DFT results

TlCuMnCl6 [C2]; r2SCAN+U+rVV10; electrons per atom (filled shells, Tl 6s): 1.9; band centre from the valence band top (filled shells, Tl 6s): -3.08 eV; electrons per atom (filled shells, Tl 6p): 0.7; electrons per atom (filled shells, Cu 3d): 9.3; band centre from the valence band top (filled shells, Cu 3d): -3.82 eV; electrons per atom (filled shells, Mn 3d): 5.1
As7 Mg6 Ni16 [#225]; DFT (r2SCAN); electrons per atom (filled shells, Ni 3d): 9.0; band centre from the Fermi level (filled shells, Ni 3d): -2.13 eV; electrons per atom (filled shells, As 4s): 1.6; band centre from the Fermi level (filled shells, As 4s): -12.99 eV; electrons per atom (filled shells, As 4p): 4.1; band centre from the Fermi level (filled shells, As 4p): -5.56 eV